DFT results

Cd$_{4}$Sn$_{2}$SeTe$_{5}$ in P3m1
functional: GGA-PBEsol
enthalpy of formation: -0.31 eV atom⁻¹

FeMn$_{3}$Ni$_{3}$ in R3m
functional: PET-OMat-S (machine-learned potential)
enthalpy of formation: 0.02 eV atom⁻¹

Fe$_{2}$PtCoNi$_{4}$ in P4/mmm
functional: mBEEF
remark: doubtful: it includes the strain energy of another functional's geometry
enthalpy of formation: -0.20 eV atom⁻¹

Au3In2 in P-3m1
functional: LDA
remark: doubtful: it includes the strain energy of another functional's geometry
enthalpy of formation: -0.16 eV atom⁻¹

Al$_{6}$MoO$_{12}$ in R$\bar{3}$
functional: LDA
remark: doubtful: it includes the strain energy of another functional's geometry
enthalpy of formation: -3.12 eV atom⁻¹

KNbI$_{5}$Cl in P1
functional: GGA-PBEsol
enthalpy of formation: -0.99 eV atom⁻¹

Ag2Ni in P-3m1
functional: r²SCAN+rVV10
enthalpy of formation: 0.24 eV atom⁻¹

ZrIr2Co in P4/mmm
functional: mBEEF
enthalpy of formation: -0.56 eV atom⁻¹

CaLa$_{3}$Pt$_{2}$Si$_{2}$ in P1
functional: PET-MAD-S 1.6 (machine-learned potential)
enthalpy of formation: -1.00 eV atom⁻¹

Ni$_{6}$Zn$_{2}$N in P4/mmm
functional: LDA
remark: doubtful: it includes the strain energy of another functional's geometry
enthalpy of formation: -0.30 eV atom⁻¹

C$_{3}$S$_{8}$ in P$\bar{1}$
functional: rev-vdW-DF2
enthalpy of formation: 0.11 eV atom⁻¹

Mg$_{5}$HgSSe$_{5}$ in R3
functional: HSE
enthalpy of formation: -1.25 eV atom⁻¹

Mg$_{2}$HgZnSeTe$_{3}$ in Pmm2
functional: HSE
enthalpy of formation: -0.78 eV atom⁻¹

Cr$_{2}$GaC MAX phase
functional: SCAN
remark: doubtful: it includes the strain energy of another functional's geometry
enthalpy of formation: -0.02 eV atom⁻¹

La$_{2}$Ni$_{3}$MnGa$_{4}$ in P$\bar{4}$m2
functional: MS-B86bl
remark: doubtful: it includes the strain energy of another functional's geometry
enthalpy of formation: -0.51 eV atom⁻¹

V$_{3}$InN in Cmcm
functional: LDA
remark: doubtful: it includes the strain energy of another functional's geometry
enthalpy of formation: -0.63 eV atom⁻¹

LiNi$_{5}$ in R32
functional: LAK
remark: doubtful: it includes the strain energy of another functional's geometry
enthalpy of formation: 0.08 eV atom⁻¹

InZr$_{3}$C$_{2}$ MAX phase
functional: GGA-PBEsol
enthalpy of formation: -0.88 eV atom⁻¹

BaAs in P63/mmc
functional: PBEsol+D3
remark: doubtful: it includes the strain energy of another functional's geometry
enthalpy of formation: -0.97 eV atom⁻¹

CoCuAl in F$\bar{4}$3m
functional: r²SCAN
enthalpy of formation: 0.32 eV atom⁻¹

Na2SiSe3 in P21/c
functional: GGA-PBEsol
enthalpy of formation: -0.83 eV atom⁻¹

CsK$_{3}$S$_{2}$ in Ibam
functional: LDA
remark: doubtful: it includes the strain energy of another functional's geometry
enthalpy of formation: -1.15 eV atom⁻¹

Hf$_{3}$Zr$_{2}$MnGaSb$_{2}$ in Amm2, in the ferromagnetic phase
functional: vdW-DF
remark: doubtful: it includes the strain energy of another functional's geometry
enthalpy of formation: -0.27 eV atom⁻¹

TaNb5Ir2 in P-4m2
functional: HSE
remark: doubtful: it includes the strain energy of another functional's geometry
enthalpy of formation: -0.59 eV atom⁻¹